Computed values

Calculations on substitutional Re on the Hf site (ReHf) in monoclinic hafnium(IV) oxide (P2$_{1}$/c) (μ$_{tot}$(q = +3) = 0 μB, μ$_{tot}$(q = +2) = 1 μB) with r²SCAN (remark: the host also self-traps holes; such energies were too low in their lab check) yield an E$_{abs}$ for hole photoemission to the valence band from q = +3 (vertical) of 1.54 eV.